Calculations on tetragonal KTlH2F4 (space group No. 97) with r2SCAN yield a 3p-projected electron count per K site in the occupied bands of 6.0, a potassium 3p band centre (filled states only, valence band top at zero) of -11.60 eV, a 6s-projected electron count per Tl site in the occupied bands of 1.9, a thallium 6s band centre (filled states only, valence band top at zero) of -2.27 eV, a 6p-projected electron count per Tl site in the occupied bands of 0.4 and a thallium 6p band centre (filled states only, valence band top at zero) of -3.53 eV.
Calculations on rhombohedral Al6GaAg12 (space group No. 148) with r2SCAN yield a mean Bader basin volume V_Bader of Ag of 18.6 Å^3, a mean Bader basin volume V_Bader of Ga of 15.6 Å^3 and a mean Bader basin volume V_Bader of Al of 12.4 Å^3.
Calculations on orthorhombic SnGa2Rh (space group No. 63) with r2SCAN yield a theoretical E_gap of 0.00 eV.
With r2SCAN, we obtain for pyrite-type MnSe2 a ratio of bulk to shear moduli (K/G) of 1.74, a longitudinal sound velocity of 4.30 km/s, a transverse elastic wave velocity vt of 2.46 km/s, a Debye velocity of 2.73 km/s, a Debye temperature TD of 290 K and a minimum lattice thermal conductivity of 0.65 W m⁻¹ K⁻¹.